DFT results

At the DFT-r2SCAN level, LaPtZn₂Si (Imm2, no. 44) shows a quadrupole asymmetry parameter for lanthanum of 0.07, a Vzz(Pt) of 12.6 ×10²¹ V/m² and a quadrupole asymmetry parameter for platinum of 0.47.